HSE06-D3(BJ)//r²SCAN+rVV10 run on SiO2 (amorphous, free surface OH: 1.4 nm⁻²), etch step (*O)SiF3 + H2O(g) → *OH + SiF3(OH)(g) (H2O breaking the last Si-O back bond; once the site has reacted with 2 HF), Si site, reactant r(Si-F) = 1.56, 1.57, 1.58 Å and r(Si-O) = 1.59 Å, rupture of the 1.59 Å bond, A_cell = 1.45 nm² (remark: one patch of a glass that a learned potential made; one site of one small amorphous model; the surface is metastable, as it has a lower form) finished: computed gap of the thin slab with its surface states (before the step) = 7.06 eV, highest occupied level of the slab (before the step, relative to vacuum) = -9.25 eV, lowest unoccupied level of the slab (before the step, relative to vacuum) = -2.19 eV, computed gap of the thin slab with its surface states (at the transition state) = 6.98 eV, computed gap of the thin slab with its surface states (after the step, with any gaseous product gone) = 7.03 eV, highest occupied level of the slab (after the step, with any gaseous product gone, relative to vacuum) = -8.67 eV